Simulation summary

formula	theory	result
CH3C(CH)O adsorbed on Ru(0001)	rev-vdW-DF2	shortest interfacial C–Ru bond, adsorbate C to surface Ru 2.13 Å; shortest interfacial O–Ru bond, adsorbate O to surface Ru 2.08 Å; length of the longest C-H bond within the adsorbed species 1.11 Å; max. C-C bond length (adsorbate) 1.50 Å; length of the C–O bond in the adsorbed state 1.28 Å
cyclo[C(CH2CH3)(SiCl3)CHCHCHCH] on Ru/Si-terminated RuSi(110) in the CsCl structure type	rev-vdW-DF2	shortest interfacial C–Ru bond, adsorbate C to surface Ru 2.27 Å; max. C-C bond length (adsorbate) 1.54 Å; length of the C–Si bond in the adsorbed state 1.96 Å; length of the Si–Cl bond in the adsorbed state 2.06 Å